Calculated properties

## ZrNbN2 in R-3m
r²SCAN results
net magnetization: 0.00 μB per atom

## triclinic Zr3TiPt4 in P1, #1
PBEsol results
net magnetization: 0.00 μB per atom

## orthorhombic Pb3Sn2 in Cmcm, #63
r²SCAN results
net magnetization: 0.00 μB per atom

## monoclinic TlB4N4 in P2/m, #10
r2SCAN+rVV10 results
net magnetization: 0.00 μB per atom

## trigonal Ni3ZnAl2 in P-3m1, #164
r²SCAN results
net magnetization: 0.00 μB per atom

## triclinic Lu3BiMo2O12 in P-1, #2
r2SCAN+U results
net magnetization: 0.00 μB per atom

## trigonal PSe2 in P-3m1, #164
optB86b-vdW results
net magnetization: 0.00 μB per atom

## monoclinic Li2Ag3ReO6 in C2/m, #12
HSE06 results
net magnetization: 0.00 μB per atom

## triclinic BaSr3Sb4Se8F4 in P1, #1
r2SCAN+rVV10 results
net magnetization: 0.00 μB per atom

## HgCdSn2P4 in I-4
r2SCAN+rVV10 results
net magnetization: 0.00 μB per atom

## orthorhombic WO3 in Aea2, #41
HSEsol results
net magnetization: 0.00 μB per atom

## tetragonal LaNiGe3 in I4mm, #107
r²SCAN results
net magnetization: 0.00 μB per atom

## cubic SnO in P213, #198
r²SCAN results
net magnetization: 0.00 μB per atom

## monoclinic CaDy14ZrSe6S18 in C2, #5
r²SCAN results
remark: 4f moments left out
net magnetization: 0.00 μB per atom

## Na2CaTa2Nb2O8 in Amm2
HSE06 results
net magnetization: 0.00 μB per atom

## orthorhombic Rh5Ge3 in Pbam, #55
r²SCAN results
net magnetization: 0.00 μB per atom

## rhombohedral GaAl3As4 in R3m, #160
r²SCAN results
net magnetization: 0.00 μB per atom

## monoclinic Sr3SnSe2S2 in Cm, #8
r2SCAN+rVV10 results
net magnetization: 0.00 μB per atom

## LuMgHf2N4 in I-4m2
r²SCAN results
net magnetization: 0.00 μB per atom

## Bi2Ti4O11 in C2/c
r2SCAN+U results
net magnetization: 0.00 μB per atom

## tetragonal Be2SiSe4 in I-42m, #121
r²SCAN results
net magnetization: 0.00 μB per atom

## C15 LaRh2 in Fd-3m, #227
r²SCAN results
net magnetization: 0.00 μB per atom

## LaInO3 in R-3
HSE06 results
net magnetization: 0.00 μB per atom

## tetragonal PdCrNbO6 in P-421m, #113
r²SCAN results
remark: the magnetic order is undecided
net magnetization: 0.00 μB per atom